Compound & Space group & System & Theory & Remark & Result & lab value \\
\hline
Hg$_6$S$_3$Se$_2$Te & P3m1 & - & HISS & - & calculated E$_{gap}$ 0.00 eV & - \\
Ba$_2$Al$_3$Ge & P$\bar{6}$m2 & - & SevenNet-0 (machine-learned potential) & - & lowest q = 0 optical phonon frequency ν$_{opt}$ (minus sign if imaginary) 45.18 cm^-1 & - \\
AsCl2Br & P1 & at 6 GPa & HSE06+D3 & - & maximum first-shell bond length around arsenic 2.349 angstrom; change in cell volume -34.57 % & - \\
Pt & Fm-3m & +0.5% biaxial strain in the (110) plane & DFT (r2SCAN) & - & average DOS within approximately ±0.2 eV of the Fermi level 1.749 states/eV per atom; mean Fermi velocity ⟨v$_F$⟩ 4.364 10⁵ m/s; Drude plasma energy ħω_p averaged over directions 8.808 eV; ρ$_{0λ}$ averaged over transport directions 3.617 10⁻¹⁶ Ω m²; strain energy per atom 0.654 meV atom⁻¹; average in-plane stress (tensile positive) 1.409 GPa & unstrained Pt (Fm-3m): plasma energy = 5.1 eV \\
TaW$_2$Ru & C2/m & - & DFT-PBEsol & - & E$_f$ -0.01 eV atom⁻¹ & - \\
TaFeNiAl & F$\bar{4}$3m & in the unit cell of TaFeIrAl & LDA+SOC & - & total magnetic moment per atom 0.00 μ_B/atom & - \\
CaO2 & Immm & at 10 GPa & DFT-PBEsol & - & calculated E$_{gap}$ 1.97 eV & - \\
Ba$_2$MgInZn$_2$Ga$_4$ & C222 & (001) in-plane biaxial strain of -1.5% & DFT-PBEsol & without LO-TO splitting & highest phonon wavenumber at q = 0 (without LO–TO splitting) 249 cm^-1 & - \\